Computed values

Task: estimate the r2SCAN+rVV10 result for Al₆TcSi₁₆SeO₄₈ in P1.
Answer: formation enthalpy -2.75 eV per atom

Q: What does r2SCAN+U give for Ba3CaLa2Fe6O16 in P4mm?
A: The formation enthalpy is -2.55 eV per atom.

Q: What does DFT-r2SCAN give for Cr₂GeO₆ in P4₂/mnm?
A: The formation enthalpy is -2.03 eV per atom.

Q: What does r2SCAN+rVV10 give for AuRhS₂ in R3m?
A: The formation enthalpy is -0.29 eV per atom.